DFT results

[r²SCAN] BaCaPuO6 (P-31c): hole effective mass in the ab plane = 35 m₀, c-axis hole effective mass = 3.1 m₀
[r²SCAN] ScZrSe3 (C2/m): unscreened Drude plasma energy = 3.23 eV, lowest unscreened intraband plasma energy over electric-field directions = 2.44 eV, lowest bulk plasmon energy = 1.42 eV, extent of the optically clear region above the plasmon energy = 0.00 eV, solar absorptivity of the opaque material = 65 %, luminous transmittance of a 10 nm thick film = 58 %
[r2SCAN+rVV10 shifted to the HSE06 gap] MgCd3Te4 (I-42m): calculated absorption threshold measured from the band-gap energy = 0.03 eV, lowest photon energy with direct absorption coefficient α_dir ≥ 10 μm⁻¹ = 3.14 eV, α_direct at λ = 589 nm = 1.9 per μm, photovoltaic efficiency limit of a 0.5 μm film from direct optical transitions = 21.2 %
[r²SCAN] Fe8Co2Si (C2/m): volume per atom = 11.5 Å³/atom